First-principles data

Pt4Au5P [Amm2, orthorhombic]; r²SCAN; mass per unit volume 18.17 g/cc; formation energy ΔE_cp relative to the most competing phases 41 meV per atom; cohesive energy per atom 4.44 eV atom⁻¹; D(E_F) 0.37 per eV per atom
MnP-type platinum monogermanide(011) surface [Pnma, orthorhombic]; r²SCAN; vacuum work function 4.80 eV
AlCrO4F [C2/c]; r²SCAN+rVV10; formation energy per atom -2.55 eV atom⁻¹
Cr4B [P-4m2, tetragonal], non-spin-polarized; r²SCAN; mass per unit volume 7.20 g/cc; cohesive energy per atom 4.03 eV atom⁻¹; D(E_F) 0.552 per eV per atom; vs experimental value: Cr4B (orthorhombic, D1f type, Fddd): density = 6.24 g/cm³ (calculated from lattice constants)
CuSc2O4 [P2_1/m, monoclinic]; r²SCAN; total magnetic moment per atom 0.00 μ_B/atom
Sr2LaCu3O6 [Pmma, orthorhombic]; HSE; calculated minimum vertical gap between the valence and conduction bands 2.71 eV; mass per unit volume 5.72 g/cc; formation energy ΔE_cp relative to the most competing phases 56 meV per atom
Y3ScP4 [C2/m, monoclinic]; r²SCAN; formation energy per atom -1.81 eV atom⁻¹
Co2GaB [P-3m1, trigonal]; r²SCAN; formation energy per atom -0.01 eV atom⁻¹
Nb4V3Mn11 [P-3m1], (11-22) surface; r²SCAN; surface energy σ 2.26 J m⁻²
CrIrSi2 [Pmn2_1, orthorhombic]; r²SCAN; total magnetic moment per atom 0.00 μ_B/atom
BaTi2Se5 [I4/mmm, tetragonal]; r²SCAN; average volume per atom 28.6 Å³/atom
LaCu3O2(CO3) [R3m]; r²SCAN+rVV10; formation energy per atom -1.63 eV atom⁻¹
KBa2Be2(BC4O12)(CO3)2 [C2, monoclinic]; HSE; formation energy per atom -2.04 eV atom⁻¹
CoNi2Ge2 [P21/m]; r²SCAN; total magnetic moment per atom 0.00 μ_B/atom
SrY2NiO5 [Immm, orthorhombic]; r²SCAN+U; maximum local moment m_max 1.60 μ_B; μ_0M 0.00 T; energy by which FM order is favored over the best competing order -62 meV per magnetic atom
RbNaCoMnSe3 [P-1, triclinic]; r²SCAN; average volume per atom 26.7 Å³/atom
zinc pyrovanadate [P-1, triclinic]; r²SCAN; mass per unit volume 4.06 g/cc; cohesive energy per atom 5.16 eV atom⁻¹
Zr2W3B3 [P21/m]; r²SCAN; mass per unit volume 12.11 g/cc; formation energy ΔE_cp relative to the most competing phases 91 meV per atom; cohesive energy per atom 7.26 eV atom⁻¹; D(E_F) 0.25 per eV per atom
Cs3Ag2AuBi2 [C2/m, monoclinic]; HSEsol; average volume per atom 37.3 Å³/atom
Ag4Se [Cmcm, orthorhombic]; r²SCAN+rVV10; total magnetic moment per atom 0.00 μ_B/atom
V2WO7 [P-1]; r²SCAN+U+rVV10; maximum local moment m_max 0.92 μ_B; μ_0M 0.00 T; energy by which FM order is favored over the best competing order -1 meV per magnetic atom
Al4TaNb3O16 [P2, monoclinic]; r²SCAN; calculated VBM–CBM gap 3.29 eV
Fe2GeO5 [Pbam, orthorhombic]; r²SCAN+U; total magnetic moment per atom 0.00 μ_B/atom
CoMnO2(BO3) [P-1, triclinic]; r²SCAN+U; mass per unit volume 5.03 g/cc; formation energy ΔE_cp relative to the most competing phases 52 meV per atom
NiPdCu2 [P4/mmm, tetragonal]; r²SCAN; average volume per atom 12.2 Å³/atom
Ca2Ru2O7 [Ima2, orthorhombic]; r²SCAN; average volume per atom 12.1 Å³/atom
YZr2Te3 [Pmmn]; r²SCAN+rVV10; average volume per atom 25.9 Å³/atom
LaYGa2O6 [Pmn2_1, orthorhombic]; r²SCAN; calculated VBM–CBM gap 4.53 eV
BeP2S6 [Fdd2, orthorhombic]; r²SCAN; modulus of elasticity in shear 22 GPa; modulus of elasticity in tension 53 GPa
scandium sesquisulfide [Fddd, orthorhombic]; r²SCAN; total magnetic moment per atom 0.00 μ_B/atom
MgBeS2 [P41212]; r²SCAN+rVV10; total magnetic moment per atom 0.00 μ_B/atom
Li2FeF4 [I4/m, tetragonal]; r²SCAN+U; formation energy per atom -2.77 eV atom⁻¹